DFT results

1. Rb2HfS4 (Pbca): r2SCAN+rVV10 electron density of states mass 7.3 m_e, effective density of conduction states at 300 K 5e+20 per cm³, distance to the next conduction band 0.00 eV, hole mass 1.2 m_e, hole density of states mass 3.6 m_e, effective density of valence states at 300 K 1.7e+20 per cm³
2. BaAgB₉O₁₅ (R3c): r2SCAN electron density of states mass 0.87 m_e, effective density of conduction states at 300 K 2e+19 per cm³, distance to the next conduction band 0.58 eV, hole density of states mass 26 m_e, effective density of valence states at 300 K 3.3e+21 per cm³, distance to the next valence band 0.00 eV
3. LiBaAcO₃ (lithium barium actinium oxide) (Cmcm): r2SCAN electron density of states mass 0.65 m_e, effective density of conduction states at 300 K 1.3e+19 per cm³, distance to the next conduction band 0.67 eV, hole mass 2.7 m_e, hole density of states mass 6.5 m_e, effective density of valence states at 300 K 4.1e+20 per cm³
4. In₂NbBr₄Cl₂ (C2/m): r2SCAN+rVV10 electron density of states mass 2.9 m_e, effective density of conduction states at 300 K 1.2e+20 per cm³, distance to the next conduction band of its spin 0.01 eV, hole mass 2.0 m_e, hole density of states mass 3.0 m_e, effective density of valence states at 300 K 1.3e+20 per cm³
5. C₁₈H₁₆ (C2/c): r2SCAN+rVV10 electron density of states mass 2.5 m_e, effective density of conduction states at 300 K 9.9e+19 per cm³, distance to the next conduction band 0.00 eV, hole mass 6.6 m_e, hole density of states mass 9.0 m_e, effective density of valence states at 300 K 6.8e+20 per cm³
6. Na₆CdSi₂ (sodium cadmium silicide) (C2/m): r2SCAN electron density of states mass 1.2 m_e, effective density of conduction states at 300 K 3.3e+19 per cm³, distance to the next conduction band 0.46 eV, hole mass 0.54 m_e, hole density of states mass 1.3 m_e, effective density of valence states at 300 K 3.8e+19 per cm³
7. Ag₂RuF₆ (silver ruthenium fluoride) (P4/mnc): r2SCAN electron density of states mass 18 m_e, effective density of conduction states at 300 K 1.9e+21 per cm³, distance to the next conduction band of its spin 0.00 eV, hole mass 25 m_e, hole density of states mass 15 m_e, effective density of valence states at 300 K 1.4e+21 per cm³
8. Bi₂Se₂ICl (P3m1): r2SCAN+rVV10 electron density of states mass 0.70 m_e, effective density of conduction states at 300 K 1.5e+19 per cm³, distance to the next conduction band 0.77 eV, hole mass 1.6 m_e, hole density of states mass 6.1 m_e, effective density of valence states at 300 K 3.8e+20 per cm³